{"formula": "Ru(CO) adsorbed on Ru(10-15) precovered with 11.8 O per nm²", "case": "1.35 nm² cell", "xc": "rev-vdW-DF2", "remark": "the layer rearranges into a higher form than its reference, and a lower one may exist; the search may have missed a lower arrangement of the layer", "nearest-neighbor distance from adsorbate Ru to surface Ru [Å]": 2.56, "internal Ru-C bond length of the adsorbate [Å]": 1.90, "internal C-O bond length of the adsorbate [Å]": 1.15}
{"formula": "Ru(C6H6)(chd) adsorbed on Al-terminated RuAl(100) precovered with 22.3 Ru per nm²", "case": "1.61 nm² cell, chd: 1,3-cyclohexadiene", "xc": "rev-vdW-DF2", "remark": "the surface itself rearranges; an adsorbate's ring lies on the surface, and has nearly left its metal; it may split as it lands; the search may have missed a lower arrangement of the layer", "nearest-neighbor distance from adsorbate Ru to surface Ru [Å]": 2.33, "d_min(C–Ru), adsorbate C to surface Ru [Å]": 2.14, "d_min(H–Ru), adsorbate H to surface Ru [Å]": 1.99, "maximum C-C bond length within the adsorbate [Å]": 1.54, "maximum Ru–C bond distance in the adsorbate [Å]": 2.40, "internal C-H bond length of the adsorbate [Å]": 1.19}